At the B2GP-PLYP-D3(BJ)//ωB97X-D3(BJ) level, the gas-phase ion-pair dissociation e⁻ + NbOF2 → NbOF⁺ + F⁻ + e⁻ (remark: not checked against measurements) shows a thermodynamic threshold (T = 0 K) of 10.95 eV. According to B2GP-PLYP-D3(BJ)//ωB97X-D3(BJ), the gas-phase dissociative electron attachment e⁻ + VEtCl3 → VEtCl2 + Cl⁻ (remark: not checked against measurements; spin-contaminated) has a thermodynamic threshold (T = 0 K) of -0.18 eV. At the CCSD(T)//ωB97X-D3(BJ) level, the dipolar dissociation (DD) channel e⁻ + YH2(OH) → [OH]⁻ + [YH2]⁺ + e⁻ (gas phase) (remark: not checked against measurements) shows a thermodynamic threshold (T = 0 K) of 10.14 eV. At the PBE0-D3(BJ)//ωB97X-D3(BJ) level, the gas-phase dissociative electron attachment e⁻ + MeC≡CMe → CH3CCCH2⁻ + H (parent molecule: 2-butyne) (remark: not checked against measurements) shows a thermodynamic threshold (T = 0 K) of 3.08 eV. According to ωB97M-V//ωB97X-D3(BJ), the gas-phase DEA process e⁻ + Ru(OAc) → Ru + OAc⁻ (remark: not checked against measurements; an atom's spin-orbit lowering may be too small) has a thermodynamic threshold (T = 0 K) of 0.69 eV. At the r²SCAN-D4//ωB97X-D3(BJ) level, the gas-phase dissociative ionization e⁻ + InCl(OtBu) → In(OtBu) + Cl⁺ + 2 e⁻ (remark: not checked against measurements) shows a thermodynamic threshold (T = 0 K) of 15.31 eV. At the PBE0-D3(BJ)//ωB97X-D3(BJ) level, the gas-phase ion-pair dissociation e⁻ + BCl(PH3) → B(PH3)⁺ + Cl⁻ + e⁻ (remark: not checked against measurements; a ground state's spin is unsure; the neutral has a lower form) shows a thermodynamic threshold (T = 0 K) of 8.14 eV. According to ωB97M-V//ωB97X-D3(BJ), the gas-phase dissociative ionization e⁻ + AlMe2(NCO) → AlMe(NCO)⁺ + CH3 + 2 e⁻ (remark: not checked against measurements) has a thermodynamic threshold (T = 0 K) of 10.36 eV. At the CCSD(T)//ωB97X-D3(BJ) level, dissociative ionization of gaseous CoI(CO)2 into Co(CO)2 + I⁺ + 2 e⁻ by electron impact (remark: not checked against measurements; includes a large, rough spin-orbit shift) shows a thermodynamic threshold (T = 0 K) of 12.75 eV. According to r²SCAN-D4//ωB97X-D3(BJ), the gas-phase dissociative electron attachment e⁻ + TiCl3(NH2) → TiCl2(NH2)⁻ + Cl (remark: not checked against measurements) has a thermodynamic threshold (T = 0 K) of 3.19 eV. According to CCSD(T)//ωB97X-D3(BJ), the gas-phase ion-pair formation e⁻ + InOI → InO⁺ (as loosely held pieces) + I⁻ + e⁻ (remark: not checked against measurements) has a thermodynamic threshold (T = 0 K) of 8.17 eV. At the CCSD(T)//ωB97X-D3(BJ) level, the gas-phase ion-pair formation e⁻ + Si(vinyl)F2 → Si(vinyl)F⁺ + F⁻ + e⁻ (remark: not checked against measurements) shows a thermodynamic threshold (T = 0 K) of 10.49 eV. According to ωB97M-V//ωB97X-D3(BJ), the gas-phase dissociative electron attachment e⁻ + ReO2(NMe2) → ReO(NMe2) + O⁻ (remark: not checked against measurements) has a thermodynamic threshold (T = 0 K) of 5.64 eV. At the B2GP-PLYP-D3(BJ)//ωB97X-D3(BJ) level, the gas-phase dissociative electron attachment e⁻ + Hf(NH2)(NMe2)3 → Hf(NMe2)3⁻ + NH2 (remark: not checked against measurements) shows a thermodynamic threshold (T = 0 K) of 4.42 eV. According to r²SCAN-D4//ωB97X-D3(BJ), the gas-phase dissociative ionization e⁻ + Ga(tBu)2 → Ga(tBu) + tBu⁺ + 2 e⁻ (remark: not checked against measurements) has a thermodynamic threshold (T = 0 K) of 7.74 eV. At the B2GP-PLYP-D3(BJ)//ωB97X-D3(BJ) level, the gas-phase ion-pair formation e⁻ + AlBr3(NCMe) → AlBr3⁻ + MeCN⁺ + e⁻ (NCMe: acetonitrile) (remark: not checked against measurements) shows a thermodynamic threshold (T = 0 K) of 11.79 eV. At the ωB97M-V//ωB97X-D3(BJ) level, the gas-phase DEA channel As(CF3)3 + e⁻ → As(CF3)2 + CF3⁻ (remark: not checked against measurements) shows a thermodynamic threshold (T = 0 K) of 0.83 eV. At the r²SCAN-D4//ωB97X-D3(BJ) level, gas-phase CHCl⁺ formation via e⁻ + C2HCl3 → CCl2 + CHCl⁺ + 2e⁻ (parent molecule: trichloroethylene) shows a thermodynamic threshold (T = 0 K) of 14.78 eV. According to CCSD(T)//ωB97X-D3(BJ), gas-phase dissociative attachment (e + TeCl(NH2) → NH2 + TeCl⁻) (remark: not checked against measurements) has a thermodynamic threshold (T = 0 K) of 0.03 eV. At the ωB97M-V//ωB97X-D3(BJ) level, the gas-phase ion-pair formation e⁻ + WF5(NHMe) → WF4(NHMe)⁺ + F⁻ + e⁻ (remark: not checked against measurements) shows a thermodynamic threshold (T = 0 K) of 9.28 eV. At the r²SCAN-D4//ωB97X-D3(BJ) level, the gas-phase dissociative ionization e⁻ + HfCl(NMe2)3 → Hf(NMe2)3 + Cl⁺ + 2 e⁻ (remark: not checked against measurements) shows a thermodynamic threshold (T = 0 K) of 18.67 eV. According to ωB97M-V//ωB97X-D3(BJ), e + ReO2Br → O + ReOBr+ + 2e (dissociative ionization, gas phase) (remark: not checked against measurements) has a thermodynamic threshold (T = 0 K) of 15.55 eV. According to B2GP-PLYP-D3(BJ)//ωB97X-D3(BJ), the gas-phase dissociative ionization e⁻ + HfMeF3 → HfMeF2⁺ + F + 2 e⁻ (remark: not checked against measurements) has a thermodynamic threshold (T = 0 K) of 14.42 eV. At the ωB97M-V//ωB97X-D3(BJ) level, the gas-phase dissociative electron attachment e⁻ + InMeF → InMe + F⁻ (remark: not checked against measurements) shows a thermodynamic threshold (T = 0 K) of 0.31 eV.